DFT results

r2SCAN gives cleavage on the (110) plane of CoAl (space group Pm-3m) (cut between atomic planes 1.99 Å apart, with Co and Al outermost on both sides) (remark: alternating moments, which are left out, would lower it) a decohesion stress at 1.05 Å opening without atomic relaxation of 26.2 GPa, a decohesion stress at 1.4 Å opening without atomic relaxation of 17.1 GPa, a decohesion stress at 1.9 Å opening without atomic relaxation of 8.79 GPa, a decohesion stress at 2.6 Å opening without atomic relaxation of 2.85 GPa and a decohesion stress at 3.6 Å opening without atomic relaxation of 0.71 GPa.
r2SCAN with a full core hole gives an O atom (neighbours Ga at 1.85 Å (which has 4 O), Ga at 1.93 Å (5 O), In at 2.17 Å (6 O)) in amorphous mixed oxide of indium, gallium and zinc in the atomic proportions 3:2:1 (defect-free quenched configuration #7, spectral broadening 1 eV, measured ZnO peak used as the energy calibration standard) (remark: such values missed their lab check; a learned potential made the glass) an onset energy of the oxygen K-edge NEXAFS spectrum at the 0.25 Mb level of 532.22 eV, a centre of gravity of the oxygen K-edge X-ray absorption spectrum over 528–548 eV of 538.64 eV, an O K-edge XAS peak position (1st of 3 peaks) of 534.0 eV, an O K-edge absorption peak energy (2nd of 3 peaks) of 537.0 eV and an E_peak (O K-edge absorption, peak 3 of 3) of 541.4 eV.